DFT results

formula; symmetry; case; functional; remark; result
CaCu6Si2; P4/mmm, No. 123; -; r²SCAN; -; "lattice parameter a 4.063 Å; unit-cell parameter c 7.664 Å"
Mn3Fe8Si5; Pm-3m, No. 221; -; HSE; -; average volume per atom 11 Å³/atom
ordered Cd0.2Hg0.2Zn0.6Te; R3m, No. 160; -; r²SCAN; -; ΔH_f -0.5 eV atom⁻¹
Sr2NF (0 0 1) surface; Fd-3m, No. 227; slab thickness = 10.6 Å; GGA-PBEsol; -; E_vac − E_CBM 1.5 eV
IrAg2CuAl4; P3m1, No. 156; substitutional Au impurity at the Ir site (AuIr), substitution level 1/4; GGA-PBEsol; -; energy of substitution 0.7 eV
NbMo2Se6; -; neutral Se vacancy (next to 3 Mo) in a sheet, 27-atom cell; GGA-PBEsol; doubtful; work function φ 5.4 eV
Ru2Co3Ni2 (11-20) surface; R3m, No. 160; slab thickness = 3.8 Å; r²SCAN; -; "average distance from each atom to its closest neighbor 2.338 Å; vertical distance between the film's topmost and bottommost nuclei 2.392 Å; shortest interatomic distance 2.220 Å"
orthorhombic MnAl6; -; substitutional Ge impurity at the Mn site (GeMn), substitution level 1/6; MGGAC; -; electronic DOS in a window of about ±0.4 eV centered on the Fermi energy 0.312 states/eV per atom